Within MACE-MPA-0+D3(BJ) (machine-learned potential), titanium orthosilicate (I-4) is found to have an elastic stiffness c44 of 3.75 GPa, a Hill-averaged Poisson ratio of 0.207, a longitudinal wave velocity of the polycrystalline aggregate of 3.638 km s⁻¹, a speed of sound (shear waves, polycrystal) of 2.212 km s⁻¹ and a ΘD (elastic) of 278.6 K.

Ge3Sn (P-4m2) was studied in GFN1-xTB (tight binding), where its elastic stiffness c44 equals 32.68 GPa, its Hill-averaged Poisson ratio equals 0.325, its Vickers hardness (empirical model) equals 4.126 GPa, its longitudinal wave velocity of the polycrystalline aggregate equals 4.435 km s⁻¹, its speed of sound (shear waves, polycrystal) equals 2.258 km s⁻¹ and its ΘD (elastic) equals 254.1 K.

Within GFN1-xTB (tight binding), AlGaInP3 (P3m1) is found to have an elastic stiffness c44 of 29.09 GPa, a Hill-averaged Poisson ratio of 0.298, a Vickers hardness (empirical model) of 4.970 GPa, a longitudinal wave velocity of the polycrystalline aggregate of 5.619 km s⁻¹, a speed of sound (shear waves, polycrystal) of 3.011 km s⁻¹ and a ΘD (elastic) of 351.0 K.

Ga3In2P5 (R3m) was studied in SevenNet-l3i5 (machine-learned potential), where its elastic stiffness c44 equals 31.01 GPa.

GaInSb2 (P3m1) was studied in PBEsol, where its elastic stiffness c44 equals 19.40 GPa, its Hill-averaged Poisson ratio equals 0.282, its Vickers hardness (empirical model) equals 3.544 GPa, its longitudinal wave velocity of the polycrystalline aggregate equals 3.704 km s⁻¹, its speed of sound (shear waves, polycrystal) equals 2.042 km s⁻¹ and its ΘD (elastic) equals 214.4 K.

Within MACE-MPA-0 (machine-learned potential), AlHf2C MAX phase is found to have an elastic stiffness c44 of 97.86 GPa, a Hill-averaged Poisson ratio of 0.234, a longitudinal wave velocity of the polycrystalline aggregate of 5.245 km s⁻¹, a speed of sound (shear waves, polycrystal) of 3.091 km s⁻¹ and a ΘD (elastic) of 399.9 K.

Within MACE-MPA-0 (machine-learned potential), AlInO3 (R3c) is found to have an elastic stiffness c44 of 84.42 GPa, a Hill-averaged Poisson ratio of 0.269, a longitudinal wave velocity of the polycrystalline aggregate of 6.955 km s⁻¹, a speed of sound (shear waves, polycrystal) of 3.909 km s⁻¹ and a ΘD (elastic) of 590.3 K.

Within MACE-MPA-0 (machine-learned potential), Cu2BiGaO4 (P-3m1) is found to have an elastic stiffness c44 of 18.29 GPa, a Hill-averaged Poisson ratio of 0.402, a longitudinal wave velocity of the polycrystalline aggregate of 4.374 km s⁻¹, a speed of sound (shear waves, polycrystal) of 1.772 km s⁻¹ and a ΘD (elastic) of 246.6 K.

Ce3InO (Pm-3m) was studied in PBEsol, where its elastic stiffness c44 equals 44.24 GPa, its maximum spin magnetic moment on a single atom equals 0.449 μB, its Hill-averaged Poisson ratio equals 0.243, its longitudinal wave velocity of the polycrystalline aggregate equals 4.291 km s⁻¹, its speed of sound (shear waves, polycrystal) equals 2.501 km s⁻¹ and its ΘD (elastic) equals 293.5 K.

Within MACE-MPA-0 (machine-learned potential), CrTi2CN2 (P3m1) is found to have an elastic stiffness c44 of 167.4 GPa, a Hill-averaged Poisson ratio of 0.246, a longitudinal wave velocity of the polycrystalline aggregate of 9.075 km s⁻¹, a speed of sound (shear waves, polycrystal) of 5.270 km s⁻¹ and a ΘD (elastic) of 833.8 K.

Within SevenNet-l3i5 (machine-learned potential), Al3PAs2 (I-4m2) (same cell size and shape as Ga3PAs2) is found to have an elastic stiffness c44 of 45.57 GPa, a Hill-averaged Poisson ratio of 0.292, a longitudinal wave velocity of the polycrystalline aggregate of 6.063 km s⁻¹, a speed of sound (shear waves, polycrystal) of 3.287 km s⁻¹ and a ΘD (elastic) of 386.0 K.

Sn5SeTe4 (I4/mmm) was studied in PET-OMAD-S (machine-learned potential), where its elastic stiffness c44 equals 9.25 GPa, its Hill-averaged Poisson ratio equals 0.298, its longitudinal wave velocity of the polycrystalline aggregate equals 3.393 km s⁻¹, its speed of sound (shear waves, polycrystal) equals 1.821 km s⁻¹ and its ΘD (elastic) equals 194.6 K.